compound  case  theory  remark  result
initially bare Ru(0001), after adsorbing 23.8 H per nm²  0.76 nm² cell  r2SCAN+rVV10  from a provisional projection  mean ICOHP of the intact back bonds to Ru before the modification (surface Ru bonded to 3 H of the added atoms) -1.57 eV; mean ICOHP of the intact back bonds to Ru after the modification (surface Ru bonded to 3 H of the added atoms) -1.40 eV
S adsorbed on clean RuAl(110), coverage 4.0 nm⁻²  A = 1.00 nm² per surface cell  r2SCAN+rVV10  from a provisional projection; r2SCAN+rVV10's magnetism here may be an artefact  mean ICOHP of the intact back bonds to Ru before the modification (surface Al bonded to 2 S of the added atoms) -1.89 eV; mean ICOHP of the intact back bonds to Ru after the modification (surface Al bonded to 2 S of the added atoms) -1.46 eV